Calculations on trigonal B2 Br1 Ca4 Cl1 O6 (P3m1, no. 156) with PBEsol yield an elastic Debye temperature of 420.2 K. Calculations on trigonal Mg5 Sb4 Sr1 (P-3m1, no. 164) with r2SCAN yield an elastic Debye temperature of 245.5 K. Calculations on tetragonal Cu5 Fe1 Pt2 (I4/mmm, no. 139) with EAM (force field) (remark: not the ground state) yield an elastic Debye temperature of 277.0 K. Calculations on AgPt (P4/nmm) with PBEsol yield an elastic Debye temperature of 259.1 K. With PBEsol, we obtain for monoclinic F2 K3 N4 Na1 (Cm, no. 8) an elastic Debye temperature of 328.6 K. With PBEsol, we obtain for trigonal K1 Sc1 Te2 (P-3m1, no. 164) an elastic Debye temperature of 218.0 K. With PBEsol, we obtain for tetragonal Cu1 Rh2 Si1 (P4/mmm, no. 123) an elastic Debye temperature of 430.8 K. Calculations on monoclinic Ba3 Hf2 S8 Sr1 (C2, no. 5) with PBEsol yield an elastic Debye temperature of 179.5 K. Calculations on triclinic ordered Mo0.75W0.25Se3 (P-1, no. 2) with PBEsol yield an elastic Debye temperature of 311.7 K. Calculations on tetragonal Ag1 Br4 Li1 Zn1 (I-4, no. 82) with SevenNet-l3i5 (machine-learned potential) yield an elastic Debye temperature of 112.0 K. With PBEsol, we obtain for Na4BaAs2 (R-3m) an elastic Debye temperature of 252.7 K. With PBEsol, we obtain for orthorhombic Ge4 Si2 W3 (C222, no. 21) an elastic Debye temperature of 441.2 K.